Simulation summary

formula, symmetry, system, functional, remark, result, observed
beryllium monoxide, P42/mnm, +3% (100) biaxial strain, WC, -, optical absorption threshold at 10 per micron 7.320 eV; optical reflectivity at a wavelength of 589 nm 7.441 %; refractive index at 589 nm 1.750; imaginary refractive index (589 nm) 0.000; refractive index at 193 nm 2.000; imaginary refractive index (193 nm) 0.003, "unstrained BeO (hexagonal, P63mc): refractive index = 1.719 (293 K)"
HfZrGe2O8, P-42m, -, TASK, -, optical absorption threshold at 10 per micron 5.025 eV; optical reflectivity at a wavelength of 589 nm 12.89 %; refractive index at 589 nm 2.121; imaginary refractive index (589 nm) 0.000; refractive index at 193 nm 2.573; imaginary refractive index (193 nm) 0.512, -
AgAlSe2, P-4m2, "+3% biaxial strain in the (001) plane, other dimensions held", GGA-PBEsol, -, optical absorption threshold at 10 per micron 2.339 eV; optical reflectivity at a wavelength of 589 nm 24.39 %; refractive index at 589 nm 2.888; imaginary refractive index (589 nm) 0.401; refractive index at 193 nm 2.087; imaginary refractive index (193 nm) 2.100, "unstrained AgAlSe2 (chalcopyrite, I-42d): refractive index = 2.47"
Xe, Im-3m, at 1 GPa, r2SCAN+D3(BJ), -, optical absorption threshold at 10 per micron 7.856 eV; optical reflectivity at a wavelength of 589 nm 5.907 %; refractive index at 589 nm 1.642; imaginary refractive index (589 nm) 0.000; refractive index at 193 nm 1.925; imaginary refractive index (193 nm) 0.000, "Xe (solid, Fm-3m) at ambient pressure: refractive index = 1.485 (at 589 nm, 80 K)"
monoclinic nickel tungsten oxide, -, -2% (010) biaxial strain, r²SCAN, -, optical absorption threshold at 10 per micron 2.955 eV; optical reflectivity at a wavelength of 589 nm 23.14 %; refractive index at 589 nm 2.851; imaginary refractive index (589 nm) 0.081; refractive index at 193 nm 1.803; imaginary refractive index (193 nm) 1.244, -
GaAlSbAs, Pmm2, -, r²SCAN, -, optical absorption threshold at 10 per micron 1.981 eV; optical reflectivity at a wavelength of 589 nm 37.17 %; refractive index at 589 nm 4.023; imaginary refractive index (589 nm) 0.618; refractive index at 193 nm 1.058; imaginary refractive index (193 nm) 2.533, -
high-pressure clinoenstatite (MgSiO3), C2/c, -, revTPSS, -, optical absorption threshold at 10 per micron 6.542 eV; optical reflectivity at a wavelength of 589 nm 7.042 %; refractive index at 589 nm 1.722; imaginary refractive index (589 nm) 0.000; refractive index at 193 nm 1.995; imaginary refractive index (193 nm) 0.140, "MgSiO3 (clinoenstatite, P21/c): refractive index = 1.654 (at 589 nm)"
2H-WTe2, P63/mmc, "+1.5% uniaxial strain along [11-20], other dimensions held", r2SCAN+rVV10, doubtful, optical absorption threshold at 10 per micron 1.403 eV, -
Al3B3N3SbP2, P31m, -, GGA-PBEsol, -, optical absorption threshold at 10 per micron 2.444 eV; optical reflectivity at a wavelength of 589 nm 29.81 %; refractive index at 589 nm 3.401; imaginary refractive index (589 nm) 0.116; refractive index at 193 nm 2.721; imaginary refractive index (193 nm) 1.961, -
tin(II) oxide, Pca21, uniaxially strained by +3% along [100], DSH, -, optical absorption threshold at 10 per micron 3.619 eV; optical reflectivity at a wavelength of 589 nm 19.08 %; refractive index at 589 nm 2.551; imaginary refractive index (589 nm) 0.000; refractive index at 193 nm 1.689; imaginary refractive index (193 nm) 1.383, unstrained SnO (P4/nmm): refractive index = 2.78 (at 589 nm)
Mg3ZnS3Te, Pm, -, PBE0, -, optical absorption threshold at 10 per micron 4.735 eV; optical reflectivity at a wavelength of 589 nm 13.52 %; refractive index at 589 nm 2.163; imaginary refractive index (589 nm) 0.000; refractive index at 193 nm 2.769; imaginary refractive index (193 nm) 1.196, -
K2FeFCl4, P4/mmm, -, HSE, not the ground state, optical absorption threshold at 10 per micron 3.681 eV; optical reflectivity at a wavelength of 589 nm 7.162 %; refractive index at 589 nm 1.731; imaginary refractive index (589 nm) 0.000; refractive index at 193 nm 1.403; imaginary refractive index (193 nm) 0.265, -